PW6B95-D3(BJ)//ωB97X-D3(BJ) run on the gas-phase oxidative addition Ni(CO)3 + H2 → NiH2(CO)3 (remark: the same calculation in ωB97M-V missed its lab check on activation energies) finished: transition-state enthalpy at 298 K (relative to the separated reactants, singlet path, step 2 of 2) = 158.5 kJ/mol
r²SCAN run on Al-doped Rh Σ5 (210)[001] symmetric tilt grain boundary (fcc), substituting on the most open Rh site, one solute atom per 0.81 nm² (remark: this method missed its lab check) finished: segregation energy from a substitutional site in bulk Rh (negative if bound) = 0.20 eV
r²SCAN run on the (10-12)[1-210] symmetric tilt grain boundary in hcp Ru, pulled along its normal at 0 K with the lateral lattice held, 32-site bicrystal 2.7 Å across at its narrowest with boundaries 13 Å apart, 450 eV cutoff, strain counted from the clean bicrystal's length, tension positive finished: normal stress (at 0% strain) = 0.0 GPa, normal stress (at 3% strain) = 14.0 GPa, normal stress (at 6% strain) = 24.5 GPa, normal stress (at 9% strain) = 32.1 GPa, normal stress (at 12% strain) = 36.7 GPa, normal stress (at 12.75% strain) = 37.2 GPa
PBE0-D3(BJ)//ωB97X-D3(BJ) run on product adduct in the gas-phase ligand-exchange reaction of TaF5 with Si2H6 to give TaHF4 and SiH3SiH2F, singlet (remark: not checked against measurements) finished: enthalpy at 298 K relative to the separated reactants = 30.1 kJ/mol
PBE0-D3(BJ)//ωB97X-D3(BJ) run on the gas-phase ion-pair formation e⁻ + SbOF3 → SbF3⁺ + O⁻ + e⁻ (remark: not checked against measurements) finished: thermochemical threshold energy at 0 K = 12.32 eV
vdW-DF2 run on N2H4/c-TaN(100), clean surface, distorted, coverage 0.65 per nm², intact (remark: the thin slab distorts; the surface is metastable, as it has a lower form) finished: shortest bond from adsorbate N to surface Ta = 2.42 Å
LAK on r²SCAN geometries run on amorphous multicomponent oxide with In, Ga and Zn cations in a mole ratio of 2:3:1, O vacancy holding one H (charge 0; as H on metal; the missing O was bonded to 1 In and 2 Ga; nearest metals Ga at 1.8 Å, Ga at 1.9 Å, In at 2.2 Å, Ga at 3.5 Å and Ga at 3.8 Å) (remark: not checked against measurements; a learned potential made the glass; this form is never the stable one in HSE06) finished: standard deviation of the whole ESR pattern from In, Ga and H hyperfine splittings = 65.7 mT, standard deviation of the whole ESR pattern from In, Ga and H hyperfine splittings (without the nucleus that adds most) = 26.8 mT, participation ratio of the spin (as a share of a cell of about 170 atoms) = 0.048
CCSD(T)//ωB97X-D3(BJ) run on gaseous AlMe2(NHMe), name: dimethyl(methylamido)aluminium (remark: not checked against measurements) finished: adiabatic ionization energy = 8.33 eV
r²SCAN+rVV10 run on clean Si(001)-2×1, reaction SiH3Cl(g) → SiH2Cl* + H* (dissociative adsorption) at neighbouring atoms of two dimers in one row (bare Si and bare Si), 2.36 nm² cell (remark: the path was followed in a higher electronic state) finished: length of the new Si-Si bond in the product = 2.33 Å, length of the new H-Si bond in the product = 1.49 Å
GGA-PBEsol run on polar orthorhombic (Pca21) HfO2, (101) film at 0% biaxial strain, single domain, axis 1 the long one and 3 along the polarization as counted from fluorite (remark: not checked against measurements) finished: elastic constant C11 = 395 GPa, elastic constant C22 = 400 GPa, elastic constant C33 = 390 GPa, elastic constant C23 = 132 GPa, elastic constant C13 = 120 GPa, elastic constant C12 = 155 GPa
r²SCAN run on O vacancy with 2 added H atoms near the amorphous HfO2/amorphous InGaZnO4 interface, 2.4 Å into the amorphous InGaZnO4 from interface 1 (remark: one site in one model; includes a wider rearrangement of the stack; a lower structure may be missing; the passivant doesn't stay bonded at the defect; not checked against measurements) finished: binding energy (positive if bound) relative to 2 free H atoms (Fermi level at the VBM of amorphous InGaZnO4) = 9.37 eV, binding energy (positive if bound) relative to 2 free H atoms (Fermi level at mid-gap of amorphous InGaZnO4) = 7.86 eV, binding energy (positive if bound) relative to 2 free H atoms (Fermi level at the CBM of amorphous InGaZnO4) = 6.35 eV
RPBE run on the complex stacking fault on (1 1 1) with displacement vector 1/6[1 1 -2] in L12 Al3Sc (remark: not checked against measurements) finished: stacking fault energy = 0.454 J/m²
transition-state theory on rev-vdW-DF2//r²SCAN+rVV10 run on bare Mo(110) surface, tetrakis(dimethylamido)hafnium adsorbed on a full inhibitor layer of butanal (bound by butanal → C4H7O* + ½ H2; 5.9 per nm²), less one molecule per cell,, 1.54 nm² cell (remark: not checked against measurements; with estimated vibrations) finished: log10 of the rate constant of molecular desorption in s⁻¹ (150 °C) = 12.9
HSE06 on r²SCAN geometries run on InGaZnO4 (amorphous, low density, 4.75 g/cm³), O atom (bonded to 2 In and 1 Zn; 2.95 Å from the defect) at interstitial H (charge +1; as a hydroxyl; nearest metals Ga at 2.4 Å, Zn at 2.6 Å, Ga at 3.2 Å, In at 3.2 Å and Ga at 3.4 Å) (remark: such values missed their lab check; a learned potential made the glass; includes a lasting rearrangement of the glass) finished: quadrupole coupling C_Q of ¹⁷O = 4.55 MHz
rev-vdW-DF2 run on α-quartz SiO2(0001) with 9.7 geminal silanols per nm², band of the bend of OH bonded to Si (the higher in wavenumber of 2 such; 7 modes per cell), 1.4 nm² cell (remark: not checked against measurements) finished: infrared intensity (per cell, field normal to the surface) = 15 km/mol
r²SCAN+rVV10 run on monoclinic (P21/c) HfO2 with Sr on 3.12% of the cation sites and compensating vacancies on 1.56% of the O sites, clamped to the polar phase's (001) plane at -3% biaxial strain, in its own lowest orientation, one quasi-random Hf31SrO63 cell finished: effective coordination number of Sr = 5.4, mean bond length of Sr = 2.375 Å, effective coordination number of Hf = 6.5, mean bond length of Hf = 2.097 Å, effective coordination number of O = 3.3, mean bond length of O = 2.098 Å